Computed values

AlBa<sub>2</sub>O<sub>6</sub>V (Pmm2) by PET-OMat-S (machine-learned potential) (remark: without LO-TO splitting) → top optical phonon 685 cm-1
AlInO<sub>3</sub> (R3c), ε<sub>biax</sub> = +1% in the (0001) plane by MACE-MPA-0 (machine-learned potential) → volume 11 Å³/atom
Al<sub>2</sub>As<sub>6</sub>BIn<sub>3</sub> (Cm) by rSCAN (remark: doubtful: it includes the strain energy of another functional's geometry) → energy of formation -0.3 eV/atom
Nb3N2 (R-3m), +2% biaxial strain in the (0001) plane by GGA-PBE → density of states within about 0.2 eV of the Fermi level 0.497 states/eV per atom, energy relative to the unstrained cell 12.51 meV/atom, mean in-plane stress, positive in tension 7.929 GPa